Computed values

- amorphous SiO2, one Ar atom, at one cell's bottleneck, in a ring of 9 Si and 9 O atoms, centred 2.57 Å from the nearest atom of the undisturbed glass, closest contact Ar to O 2.78 Å: r2SCAN on r2SCAN+rVV10 geometries (remark: not checked against measurements; a learned potential made the glass) permeation barrier (highest point on the lowest-barrier path through the glass, relative to the free gas) 0.35 eV, percolation barrier for diffusion through the glass, measured from the deepest site 0.43 eV
- yttrium aluminum garnet (Y3Al5O12), oxygen-site nitrogen (N_{O}): r²SCAN net atomic charge of N from Bader analysis, defect charge state +5 0.50 e, net atomic charge of N from Bader analysis, defect charge state +4 0.18 e, net atomic charge of N from Bader analysis, defect charge state +1 -1.08 e, net atomic charge of N from Bader analysis, defect charge state 0 -1.63 e, net atomic charge of N from Bader analysis, defect charge state -1 -2.20 e
- am-InGaZnO4, O atom (bonded to 2 In and 1 Ga; 3.07 Å from the defect) at an O vacancy (charge +2; the missing O was bonded to 1 In, 2 Ga and 1 Zn; nearest metals Ga at 2.2 Å, Ga at 2.2 Å, In at 2.3 Å, Zn at 2.7 Å and In at 3.3 Å): LAK on r2SCAN geometries (remark: such values missed their lab check; a learned potential made the glass) ¹⁷O NMR quadrupolar coupling parameter C_Q 2.52 MHz
- Si2N2O (Cmc21), Co on Si's site, in its lowest form at each charge: HSE06 (remark: the supercell may bias an open shell's anisotropy; not checked against measurements) defect level E(-1/-2) − Ev, hydrostatic strain with ΔV/V₀ = -1.5% 3.570 eV, defect level E(-1/-2) − Ev, hydrostatic strain with ΔV/V₀ = +1.5% 3.445 eV, CTL (-1/-2) referenced to the valence band edge, -2% in-plane biaxial strain on (001) 3.670 eV, CTL (-1/-2) referenced to the valence band edge, +2% in-plane biaxial strain on (001) 3.359 eV, thermodynamic transition level ε(-1/-2) relative to the valence band maximum, uniaxial stress along [100] giving -1% strain 3.540 eV, thermodynamic transition level ε(-1/-2) relative to the valence band maximum, uniaxial stress along [100] giving +1% strain 3.469 eV
- clean monoclinic HfO2(-111), ordered monolayer of the carboxylic acid C9H18O2 (R-COOH → RCOO* + H*, R = octyl, H* on a surface anion): rev-vdW-DF2 (remark: this kind of calculation missed its lab check) more stable of the coverages 2.29 and 4.58 by energy per molecule 2.29 molecules/nm²
- β-Si3N4(0001) with 6.0 × 10¹⁴ cm⁻² OH and 6.0 × 10¹⁴ cm⁻² NH, reaction O-H* + RuCpEt(CO)2 → O-RuEt(CO)2* + CpH (RuCpEt(CO)2 = dicarbonyl(cyclopentadienyl)(ethyl)ruthenium), 1.50 nm² periodic slab model: r2SCAN+rVV10 (remark: the slab has a lower form) dTS(H–C) of the bond formed in the reaction 1.36 Å, dTS(Ru–O) of the bond formed in the reaction 2.20 Å, dTS(O–H) of the bond cleaved in the reaction 1.26 Å, TS imaginary frequency (lower bound) 1039 cm-1
- bare Mo(110) slab, reaction Mo(PhEt)2 → C16H19Mo* + H* (by C-H scission; Mo(PhEt)2 = bis(ethylbenzene)molybdenum) at a full inhibitor layer of butanethiol (bound by BuSH → C4H9S* + ½ H2; 5.9 per nm²), less one molecule per cell,, 1.54 nm² periodic slab model: optB88-vdW//r2SCAN+rVV10 (remark: not checked against measurements; an unconfirmed saddle) activation barrier from the adsorbed state 1.95 eV
- unsupported (100) nanosheet comprising 6 cationic layers of orthorhombic Pca21-Hf0.5Zr0.5O2, clean 2×1 slab, polar axis along c, alternating Hf/Zr layers: r2SCAN+rVV10 (remark: not checked against measurements) average M–O_2c bond length on the negative polar face 1.96 Å, average partial charge (Bader) of O with cation coordination number 2 at the negative polar surface -1.22 e, average M–O_3c bond length on the negative polar face 2.10 Å, average partial charge (Bader) of O with cation coordination number 3 at the negative polar surface -1.33 e, average M–O_4c bond length on the negative polar face 2.20 Å, average partial charge (Bader) of O with cation coordination number 4 at the negative polar surface -1.36 e
- N_O defect in a-In-Ga-Zn-O with a cation ratio of In:Ga:Zn = 2:3:1, on a threefold-coordinated O site with Ga (1.84, 1.87 Å) and In (2.07 Å) neighbors in the pristine host: HSE06 (remark: a learned potential made the glass; not checked against measurements, and a related check on crystals missed; the RPA puts such levels lower in energy; one site in one model) E_CBM - E(1+/1-) 1.36 eV
- hydroxylated (0001) surface of α-Al2O3 with a bridging OH density of 15.3 nm⁻², reaction O-H* + Ir(acac)3 → O-Ir(acac)2* + Hacac (first ligand exchange), 1.37 nm² simulation cell: r2SCAN+rVV10 (remark: crowded by its periodic images) transition-state interatomic distance of the H–O bond made in the reaction 1.00 Å, transition-state interatomic distance of the Ir–O bond made in the reaction 2.11 Å, TS bond length of the O–H bond that is cleaved 1.98 Å, transition-state interatomic distance of the Ir–O bond broken in the reaction, smaller of two values 2.00 Å, R(Ir-O) in the transition-state geometry, longer of the two bonds broken 4.09 Å, lower limit of the transition-state imaginary frequency 44 cm-1
- CuAu-I ordered In0.5Ga0.5As (P-4m2, no. 115), silver interstitial defect (Ag_{i}), alloy with ordered site occupancies, in the most stable geometry found along its diffusion pathway: r²SCAN (remark: a rival form or path lies close; not checked against measurements) min eig(Pij), elastic dipole tensor, q = +1, EF − E_VBM = 0 (positive for expansion) 4.1 eV, middle of the three eigenvalues of the elastic dipole P, charge state q = +1, Fermi level pinned at the VBM, P > 0 for expansion 7.6 eV, maximum eigenvalue of the elastic dipole tensor Pij for q = +1 and EF = E_VBM (positive = expansive) 7.6 eV
- Si(100)(2×1) with two H atoms per dimer (one on each Si), etch step (*Si)2(*SiH)SiF + HF(g) → (*Si)2SiF2 + *SiH2 (HF breaking the Si-Si dimer bond; doped with P; P in place of a subsurface Si, two bonds from the site), lateral cell size: 1.18 nm²: transition-state theory on rev-vdW-DF2//r2SCAN+rVV10 (remark: r2SCAN+rVV10 missed its lab check on barriers; a state is metallic, and so sensitive to the k-mesh; for very heavy doping, and the dopant's effect is uncertain by about 0.1 eV) decadic logarithm of the barrier-crossing frequency per vacant site in s⁻¹ from the gas at 1 Torr and 25 °C -13.9, decadic logarithm of the barrier-crossing frequency per vacant site in s⁻¹ from the gas at 1 Torr and 250 °C -6.5, decadic logarithm of the barrier-crossing frequency per vacant site in s⁻¹ from the gas at 1 Torr and 600 °C -2.5, log10 of the elementary-step rate constant in s⁻¹ from the adsorbed state at T = 25 °C -9.8, log10 of the elementary-step rate constant in s⁻¹ from the adsorbed state at T = 250 °C -0.3, log10 of the elementary-step rate constant in s⁻¹ from the adsorbed state at T = 600 °C 4.8
- freestanding (201)-oriented antipolar Pbca ZrO2 thin film with a thickness of 8 cation layers, Miller indices referred to a 10.1 × 5.3 × 5.1 Å cell, 3 H2O adsorbed per 75 Å² surface cell on each side: one-shot HSE06 on r2SCAN+rVV10 orbitals and geometries (remark: not checked against measurements; sensitive to the arrangement of H; the k-mesh can miss a band edge) electron affinity from the bulk CBM, averaged over both surfaces 1.98 eV
- hcp cobalt metal, migration of the Mo_{Co}–V_{Co} pair, path: the lowest for long-range travel: PBEsol migration barrier Em 1.13 eV
- polar o-HfO2 co-doped with cation-site La (3.12%) and anion-site F (1.56%), zero external stress, one Hf31LaO63F SQS supercell, one domain, index 1 for the long axis and 3 for the polar axis, pointing along P relative to fluorite: LDA (remark: not checked against measurements) elastic stiffness constant C44 93 GPa, elastic stiffness constant C55 98 GPa, elastic stiffness constant C66 137 GPa
- bare Rh(111) slab, reaction H2 → H* + H*, 0.99 nm² periodic slab model: RPBE//r2SCAN+rVV10 (remark: not checked against measurements; its electronic state is in doubt; r2SCAN+rVV10's magnetism here may be an artefact) adsorbed-product state energy with respect to the isolated reactants -0.69 eV
- an isolated pair of neutral P and V atoms, lowest electronic state found, spin-unrestricted: scalar-relativistic CCSD(T) (remark: less sure, as one determinant describes the pair poorly; unlike r2SCAN's) net number of unpaired spins at a separation of 1.1 Å 2
- the reaction Ir(CH2CHCH2)(CO)* → Ir(CH2CHCH2)* + CO* on Ir(111): RPBE//rev-vdW-DF2 (remark: this method puts whole depositions too far uphill) reaction energy at infinite separation of the adsorbed species -0.32 eV
- indium gallium oxide (amorphous, 1 In per 5 Ga), O vacancy (charge +1; the missing O was bonded to 3 Ga; nearest metals Ga at 1.8 Å, Ga at 2.2 Å, Ga at 2.2 Å, Ga at 2.7 Å and Ga at 3.4 Å): r²SCAN (remark: not checked against measurements; a learned potential made the glass; this form is never the stable one in HSE06) standard deviation of the full EPR spectrum due to In, Ga and H hyperfine splittings 127.4 mT, overall ESR hyperfine broadening from In, Ga and H nuclei (standard deviation σ, single dominant nucleus excluded) 19.1 mT, fractional spin participation ratio in a supercell of approximately 180 atoms 0.025
- B at the (21-31) twin boundary in hcp Ru, 1.07 solute atoms per nm²: PBEsol (remark: the same calculation in r2SCAN missed its lab check) lowest segregation energy E_seg,min with respect to the most stable solute site in bulk Ru (negative if bound) -2.46 eV
- gas-phase reaction [GaPh3]2 → 2 GaPh3: a collision-limit estimate on PBE0-D3(BJ) (remark: not checked against measurements; the dimer is a loose pair; at the collision or kT/h limit) upper bound on log10(k∞/s⁻¹) at 200 °C 13.0
- MnP-type NiSi(010) / about 5 Å of melt-quenched TaN / MnP-type NiSi(010) junction, small samples, N = 3, lowest-energy one taken, film stack named from the bottom layer upward, close-packed directions parallel: LAK + Landauer transport (remark: the same calculation in r2SCAN missed its lab check on sharp joins of pure metals; a learned potential made the glass; the film has reacted with the leads) Sharvin-corrected specific resistance 4.93 fΩ m², mean electron reflection probability 73.5 %, Landauer–Büttiker conductance per unit area 0.1491 ×10¹⁵ S/m²
- gas-phase reaction SiCl3(OiPr) → SiCl2(OiPr) + Cl: a collision-limit estimate on r2SCAN-D4//PBE0-D3(BJ) (remark: not checked against measurements) upper bound on log10(k∞/s⁻¹) at 200 °C -32.7, upper bound on log10(k∞/s⁻¹) at 300 °C -23.9, upper bound on log10(k∞/s⁻¹) at 400 °C -17.8
- fcc Cu(111) / Al2Mo-terminated R-3c Al5Mo(0001) junction, from bottom to top, interface supercell of 4:1 surface cells, strain no more than 1.6%, close-packed rows 28° off those of the crystal before: r²SCAN (remark: an idealized interface) interface plane spacing, Cu (lower) / Al5Mo (upper) 2.19 Å, shortest cross-interface Cu-Al distance, bottom Cu to top Al5Mo 2.49 Å, shortest cross-interface Cu-Mo distance, bottom Cu to top Al5Mo 2.49 Å